First-principles data

We ran LDA on orthorhombic CdIn11Al12N24 (Amm2) (remark: doubtful: the moment doesn't fit the electron count, so bands are partly filled on this k-mesh) and found that its maximum spin magnetic moment on a single atom is 0.112 Bohr magnetons.
We ran r²SCAN on S substituting for Cl in BaVO3Cl (Pnma) (1 in 8) (remark: doubtful: two programs disagree under PBEsol) and found that its maximum spin magnetic moment on a single atom is 0.770 Bohr magnetons.
We ran HSE06 on tetragonal Ba2CuGe2O7 (P-42_1m) and found that its maximum spin magnetic moment on a single atom is 0.780 Bohr magnetons.
We ran optB88-vdW on tetragonal ReOCl4 (I4) and found that its maximum spin magnetic moment on a single atom is 0.679 Bohr magnetons.
When the (110) surface of Y2CoZn (P4/mmm) (4.8 Å film) is calculated with r²SCAN, the maximum spin magnetic moment on a single atom is 1.112 Bohr magnetons.
When cubic Sr2FeNbO6 (Fm-3m) is calculated with vdW-DF-cx+U (remark: not the ground state), the maximum spin magnetic moment on a single atom is 4.300 Bohr magnetons.
When the (0001) facet of rhombohedral Mn3Ga4 (R-3m) (6.5 Å slab) is calculated with r²SCAN (remark: doubtful: the cells may be in different spin or electronic states, so their differences needn't come from the stated change), the maximum spin magnetic moment on a single atom is 3.627 Bohr magnetons.
When tetragonal GdTl9Te6 (I4/m) is calculated with PBEsol, the maximum spin magnetic moment on a single atom is 6.923 Bohr magnetons.
We ran HSE06 on a neutral vacancy on the Te sublattice (VTe) in rhombohedral Na2SiTeO6 (R3) (simulation box of 40 atoms) and found that its maximum spin magnetic moment on a single atom is 0.756 Bohr magnetons.
We ran HSE06 on the (010) facet of orthorhombic TiVO4 (Imm2) (3.8 Å slab) (remark: doubtful) and found that its maximum spin magnetic moment on a single atom is 0.767 Bohr magnetons.
When MgCu2P2O8 (P1) is calculated with PBEsol, the maximum spin magnetic moment on a single atom is 0.599 Bohr magnetons.
We ran rVV10 on Np2Pd2In (P4/mbm) (remark: not the ground state) and found that its maximum spin magnetic moment on a single atom is 3.392 Bohr magnetons.
We ran HSE06 on rhombohedral GdLaO2 (R-3m) and found that its maximum spin magnetic moment on a single atom is 6.875 Bohr magnetons.
When GdH2O2Cl (P21/m) is calculated with LDA+U+SOC (remark: doubtful), the maximum spin magnetic moment on a single atom is 6.817 Bohr magnetons and the largest single-atom μ_orb (magnitude) is 0.013 Bohr magnetons.
We ran PBEsol on the (001) facet of perovskite ScVO3 (10.0 Å slab) and found that its maximum spin magnetic moment on a single atom is 1.512 Bohr magnetons.
When ilmenite-type NaMnCl3 is calculated with HSE03, the maximum spin magnetic moment on a single atom is 4.626 Bohr magnetons.
When F on the O site (FO) in cubic AlNbO4 (F-43m) (1 of 16 replaced) is calculated with MS-PBEl (remark: doubtful: differences from other cells or methods may come from unequal k-meshes, smearings or other settings), the maximum spin magnetic moment on a single atom is 0.735 Bohr magnetons.
We ran HSEsol on a 2D form of Mn2Ga2Se5 (remark: not the ground state) and found that its maximum spin magnetic moment on a single atom is 4.599 Bohr magnetons.
When a neutral vacancy on the H sublattice (VH) in hexagonal BaHSI (P6_3mc) (simulation box of 32 atoms) is calculated with PBEsol+SOC (remark: doubtful: differences from other cells or methods may come from unequal k-meshes, smearings or other settings), the maximum spin magnetic moment on a single atom is 0.446 Bohr magnetons.
We ran HLE17 on a 2D form of orthorhombic CrSeI (Pmmn) (thickness 1 layer) and found that its maximum spin magnetic moment on a single atom is 3.597 Bohr magnetons.
When rhombohedral ScIn2CrO6 (R3) is calculated with PBEsol+U+SOC, the maximum spin magnetic moment on a single atom is 2.996 Bohr magnetons and the largest single-atom μ_orb (magnitude) is 0.030 Bohr magnetons.
When H2CuFe2As2O10 (P-1) is calculated with AK13 (remark: not the ground state), the maximum spin magnetic moment on a single atom is 4.165 Bohr magnetons.
We ran PBEsol on the (010) facet of monoclinic Ca2CoTeO6 (P2_1/c) (8.4 Å slab) and found that its maximum spin magnetic moment on a single atom is 2.583 Bohr magnetons.
When the (010) facet of monoclinic Cu3O2F2 (P2_1/c) (9.0 Å slab) is calculated with r²SCAN (remark: doubtful: two programs disagree under PBEsol), the maximum spin magnetic moment on a single atom is 0.699 Bohr magnetons.
We ran PBEsol on Re on the Cu site (ReCu) in chalcopyrite CuBS2 (doped with 10% rhenium) (remark: doubtful: differences from other cells or methods may come from unequal k-meshes, smearings or other settings) and found that its maximum spin magnetic moment on a single atom is 0.754 Bohr magnetons.
We ran HSE06 on the (001) facet of triclinic V2Se3 (P-1) (7.8 Å slab) (remark: not the ground state) and found that its maximum spin magnetic moment on a single atom is 2.193 Bohr magnetons.
We ran r2SCAN+rVV10 on the (010) facet of double perovskite In2MnNiO6 (8.0 Å slab) and found that its maximum spin magnetic moment on a single atom is 2.742 Bohr magnetons.
When the (010) surface of MgMnF4 (C2/c) (10.8 Å film) is calculated with PBEsol, the maximum spin magnetic moment on a single atom is 4.331 Bohr magnetons.
We ran PBEsol on AgNi2IO6 (R3) (remark: doubtful: the moment doesn't fit the electron count, so bands are partly filled on this k-mesh) and found that its maximum spin magnetic moment on a single atom is 1.230 Bohr magnetons.
When monoclinic H2FePO5 (C2/c) is calculated with LDA (remark: not the ground state), the maximum spin magnetic moment on a single atom is 4.213 Bohr magnetons.
We ran HISS on the (100) facet of tetragonal Fe5Co3 (I4/mmm) (5.9 Å slab) and found that its maximum spin magnetic moment on a single atom is 3.271 Bohr magnetons.
When monoclinic Sr4In8O15N (Pm) is calculated with PBEsol+SOC, the maximum spin magnetic moment on a single atom is 0.516 Bohr magnetons and the largest single-atom μ_orb (magnitude) is 0.007 Bohr magnetons.